Simulation summary

formula, case, functional, remark, result
"wurtzite AlN alloyed with Mg and V at 25% and 12.5% of the cation sites, respectively", "σ = 0, monodomain, single SQS configuration, Al30Mg12V6N48", r²SCAN, "not checked against measurements; the gap is narrow, which makes responses unsure", "piezoelectric constant e33 1.64 C/m²; piezoelectric constant e31 -0.51 C/m²; piezoelectric constant e15 -0.19 C/m²; piezoelectric constant e31,f of a clamped film -1.22 C/m²"
polar orthorhombic (Pca21) ZrO2 with Zn on 3.12% of the cation sites and compensating vacancies on 1.56% of the O sites, "(111) film at 0% biaxial strain, one quasi-random Zr31ZnO63 cell, single domain, axis 1 the long one and 3 along the polarization as counted from fluorite", r2SCAN+rVV10, not checked against measurements, piezoelectric constant e33 -1.55 C/m²; piezoelectric constant e31 -1.67 C/m²; piezoelectric constant e32 -1.94 C/m²; piezoelectric constant e15 -0.23 C/m²; piezoelectric constant e24 0.67 C/m²
"wurtzite AlN alloyed with Mg and Ta at 16.7% and 8.33% of the cation sites, respectively", "(0001) film, +1% biaxial strain, one Al36Mg8Ta4N48 SQS, single-domain", GGA-PBEsol, not checked against measurements, "piezoelectric constant e33 2.18 C/m²; piezoelectric constant e31 -0.56 C/m²; piezoelectric constant e15 -0.23 C/m²; piezoelectric constant e31,f of a clamped film -1.60 C/m²"
Pca21-phase Hf0.5Zr0.5O2 with germanium on 6.25% of its cation sites and charge-uncompensated vacancies on 1.56% of its O sites, "fully relaxed, one Hf15Zr15Ge2O63 special quasirandom structure (SQS), single-domain, x_1 along the long axis and x_3 along P, with P referenced to fluorite", LDA, not checked against measurements, piezoelectric constant e33 -1.74 C/m²; piezoelectric constant e31 -1.27 C/m²; piezoelectric constant e32 -1.53 C/m²; piezoelectric constant e15 -0.50 C/m²; piezoelectric constant e24 0.99 C/m²
wurtzite-structure Al0.67Sc0.33N with 16.7% of its cation sites occupied by B, "(0001) film, +2% biaxial strain, one Al24Sc16B8N48 SQS, single-domain", r2SCAN+rVV10, not checked against measurements, "piezoelectric constant e33 2.92 C/m²; piezoelectric constant e31 -0.48 C/m²; piezoelectric constant e15 -0.20 C/m²; piezoelectric constant e31,f of a clamped film -2.49 C/m²"
wurtzite GaN with Ca on 25% of the cation sites and Ge on 25% of the cation sites, "stress-free, one quasi-random Ga24Ca12Ge12N48 cell, single domain", r²SCAN, not checked against measurements, "piezoelectric constant e33 1.05 C/m²; piezoelectric constant e31 -0.40 C/m²; piezoelectric constant e15 -0.19 C/m²; piezoelectric constant e31,f of a clamped film -0.84 C/m²"
"Al0.75Sc0.25N (wurtzite), O content 6.25% of anion sites, compensating cation vacancies 2.08% of cation sites", "(0001) film, -3% biaxial strain, one Al35Sc12N45O3 SQS, single-domain", r²SCAN, not checked against measurements, "piezoelectric constant e33 1.28 C/m²; piezoelectric constant e31 -0.77 C/m²; piezoelectric constant e15 -0.47 C/m²; piezoelectric constant e31,f of a clamped film -1.26 C/m²"
wurtzite-structure GaN with 8.33% of its cation sites occupied by Lu, "(0001) film, -3% biaxial strain, one Ga44Lu4N48 SQS, single-domain", r2SCAN+rVV10, not checked against measurements, "piezoelectric constant e33 0.50 C/m²; piezoelectric constant e31 -0.68 C/m²; piezoelectric constant e15 -0.48 C/m²; piezoelectric constant e31,f of a clamped film -0.83 C/m²"
wurtzite-structure ZnO with 25% of its cation sites occupied by Be, "(0001) film, +3% biaxial strain, one Zn36Be12O48 SQS, single-domain", LDA, not checked against measurements, "piezoelectric constant e33 1.72 C/m²; piezoelectric constant e31 -0.37 C/m²; piezoelectric constant e15 -0.31 C/m²; piezoelectric constant e31,f of a clamped film -1.27 C/m²"
wurtzite-structure BeO with 50% of its cation sites occupied by Mg, "σ = 0, monodomain, single SQS configuration, Be24Mg24O48", r2SCAN+rVV10, not checked against measurements, "piezoelectric constant e33 2.27 C/m²; piezoelectric constant e31 -0.64 C/m²; piezoelectric constant e15 -0.22 C/m²; piezoelectric constant e31,f of a clamped film -2.05 C/m²"
Pca21-phase ZrO2 with tin on 3.12% of its cation sites and charge-uncompensated vacancies on 3.12% of its O sites, "fully relaxed, one Zr31SnO62 special quasirandom structure (SQS), single-domain, x_1 along the long axis and x_3 along P, with P referenced to fluorite", r2SCAN+rVV10, not checked against measurements, piezoelectric constant e33 -1.88 C/m²; piezoelectric constant e31 -1.89 C/m²; piezoelectric constant e32 -2.25 C/m²; piezoelectric constant e15 -0.36 C/m²; piezoelectric constant e24 0.72 C/m²
"wurtzite AlN alloyed with Zn and Hf at 8.33% and 8.33% of the cation sites, respectively", "(0001) film, +3% biaxial strain, one Al40Zn4Hf4N48 SQS, single-domain", LDA, not checked against measurements, "piezoelectric constant e33 2.80 C/m²; piezoelectric constant e31 -0.57 C/m²; piezoelectric constant e15 -0.16 C/m²; piezoelectric constant e31,f of a clamped film -2.08 C/m²"
"Ta- and N-doped o-Hf0.5Zr0.5O2 (Pca2₁), Ta on 6.25% of cation sites and N on 3.12% of anion sites", "fully relaxed, one Hf15Zr15Ta2O62N2 special quasirandom structure (SQS), single-domain, x_1 along the long axis and x_3 along P, with P referenced to fluorite", r2SCAN+rVV10, not checked against measurements, piezoelectric constant e33 -1.42 C/m²; piezoelectric constant e31 -1.77 C/m²; piezoelectric constant e32 -1.67 C/m²; piezoelectric constant e15 -0.31 C/m²; piezoelectric constant e24 0.70 C/m²
polar orthorhombic (Pca21) HfO2 with Sc on 6.25% of the cation sites and Nb on 6.25% of the cation sites, "stress-free, one quasi-random Hf28Sc2Nb2O64 cell, single domain, axis 1 the long one and 3 along the polarization as counted from fluorite", r²SCAN, not checked against measurements, piezoelectric constant e33 -1.28 C/m²; piezoelectric constant e31 -2.08 C/m²; piezoelectric constant e32 -1.55 C/m²; piezoelectric constant e15 -0.34 C/m²; piezoelectric constant e24 0.66 C/m²
"Nb- and N-doped o-HfO2 (Pca2₁), Nb on 3.12% of cation sites and N on 1.56% of anion sites", "fully relaxed, one Hf31NbO63N special quasirandom structure (SQS), single-domain, x_1 along the long axis and x_3 along P, with P referenced to fluorite", LDA, not checked against measurements, piezoelectric constant e33 -1.43 C/m²; piezoelectric constant e31 -1.38 C/m²; piezoelectric constant e32 -1.42 C/m²; piezoelectric constant e15 -0.20 C/m²; piezoelectric constant e24 0.75 C/m²
wurtzite-structure Ga0.75Sc0.25N with 16.7% of its cation sites occupied by Lu, "σ = 0, monodomain, single SQS configuration, Ga28Sc12Lu8N48", r2SCAN+rVV10, not checked against measurements, "piezoelectric constant e33 2.30 C/m²; piezoelectric constant e31 -0.60 C/m²; piezoelectric constant e15 -0.24 C/m²; piezoelectric constant e31,f of a clamped film -2.15 C/m²"